First-principles data

Formula; System; Theory; Remark; Result
one F atom replacing one O atom in amorphous In-Ga-Zn oxide (In:Ga:Zn atomic ratio 2:2:1); at the oxygen site bound to zinc at 1.98 and 1.99 Å and to indium at 2.13 and 2.33 Å prior to defect formation; HISS; "a learned potential made the glass; not checked against measurements; one site in one model; includes a lasting rearrangement of the glass"; (+/-) defect level below the bottom of the conduction band 0.12 eV
isolated Ta atom adsorbed at the B-type ledge of Hf(0001) (triangular microfacet geometry); -; PBEsol; the adatom is metastable, as it's lower once it enters or rearranges the surface; adsorption energy difference between the foot of the step and the terrace (step minus terrace, negative if the step is favored) -1.571 eV
amorphous InGaZnO_x (In/Ga/Zn molar ratio 2/3/1); "O atom (bonded to 1 In and 2 Ga; 2.60 Å from the defect) at interstitial H (charge -1; as a hydroxyl; nearest metals Ga at 2.1 Å, Ga at 2.3 Å, In at 2.4 Å, Zn at 2.7 Å and Zn at 3.2 Å)"; r²SCAN; "such values missed their lab check; a learned potential made the glass; the structure isn't a minimum in HSE06; metals trap two of the electrons, and in HSE06 such forms are almost never as stable as charge +1"; "oxygen-17 quadrupolar coupling C_Q 5.18 MHz; electric field gradient asymmetry parameter 0.32"
product complex of the gas-phase ligand exchange Ti(CH3)Cl3 + Al(N(CH3)2)3 → Ti(N(CH3)2)Cl3 + Al(N(CH3)2)2(CH3); multiplicity = 1; ωB97X-D3(BJ); -; "relative entropy at 298 K and 1 bar (vs. separated reactants) -188.6 J/(mol K); Ti···N separation in the additional bonding contact between the reactants 2.06 Å; Mayer bond order of the additional Ti–N bond between the two reactants 0.68; Cl···Al separation in the additional bonding contact between the reactants 2.23 Å; Mayer bond order of the additional Cl–Al bond between the two reactants 0.70; sum of Hirshfeld atomic charges Σq over the fragment from reactant 1 -0.29 e"